Calculated properties

1. elpasolite K2NaCrF6: a learned potential, on slabs that it relaxed and DFT didn't mean surface energy of the equilibrium shape, from slabs that a learned potential relaxed and DFT didn't 0.58 J/m², share of the equilibrium shape on its main form of face, from slabs that a learned potential relaxed and DFT didn't 37 %, flatness of the equilibrium shape, from slabs that a learned potential relaxed and DFT didn't 1, elongation of the equilibrium shape, from slabs that a learned potential relaxed and DFT didn't 1, sphericity of the equilibrium shape, from slabs that a learned potential relaxed and DFT didn't 0.97
2. neodymium boride (NdB6) (Pm-3m): DFT (r2SCAN) density 4.94 g/cm³, energy above competing phases -96 meV/atom, states at Fermi level 0.10 per eV per atom; vs experiment: density = 4.94 g/cm³ (X-ray density)
3. AuZn16Ge8Si8As31 (P1): r2SCANh volume 21.9 Å³/atom
4. Ag16Cd7PdGe8S32 (P1): r2SCANh largest atomic moment 0.88 μB, magnetisation 0.02 T
5. ReSeS(311) surface (F-43m): r2SCAN+rVV10 (remark: may be polar) surface energy 1.18 J/m2
6. B2PoF6 (P3_1): r2SCAN+rVV10 volume 17.4 Å³/atom
7. O3-Na3Ni2SbO6: r2SCAN+U density 5.17 g/cm³, energy above competing phases -49 meV/atom
8. titanium vanadium arsenide (Ti3V2As3) (P6_3/mcm), (0001) slab: DFT (r2SCAN) (remark: on (0001), with the saddle 0.24 eV below the gas) barrier to splitting gaseous NH3 in r2SCAN 0.00 eV
9. kyawthuite (BiSbO4): hybrid DFT (HSE06) calculated least direct gap 4.39 eV, calculated band gap with spin-orbit coupling 4.07 eV, density 8.25 g/cm³, energy above competing phases -67 meV/atom
10. SrGd3YSi3O13 (P6_3): a calculation of Ce³⁺'s light (r2SCAN+U ΔSCF and a learned potential's force constants) width of each of Ce³⁺'s two emission bands at 300 K 299 meV
11. NbWC (P3m1), (01-12) surface: DFT (r2SCAN) surface energy 2.80 J/m2
12. AlSi3N (Cc): DFT (r2SCAN) net moment 0.00 μB/atom